Computed values

Pb2MoWO8 in I-4, neutral Pb vacancy (site 2 of 2), 24-atom cell | HSE06@PBE | theoretical widest band gap in the vicinity of the Fermi level: 2.080 eV | theoretical energy gap between occupied and unoccupied states: 1.703 eV
LiMn$_{2}$InTe$_{4}$ in No. 121 | PBE | theoretical widest band gap in the vicinity of the Fermi level: 1.125 eV | theoretical energy gap between occupied and unoccupied states: 1.125 eV